Computed values

Within DFT-HSE06, N_O–Ca_Y in cubic yttrium oxide (charge -1, spin 1/2, on the Y site with 6 O at a mean 2.28 Å, about C1 symmetry, nucleus: Y with 1 N at 2.27 Å and 5 O at 2.27 to 2.33 Å, 2.27 Å from the atom with the most spin) (remark: the isotropic part lacks core polarization) is found to have an isotropic ⁸⁹Y hyperfine coupling a of 8.85 MHz and an axial ⁸⁹Y hyperfine coupling b (A∥ = a + 2b) of -0.34 MHz.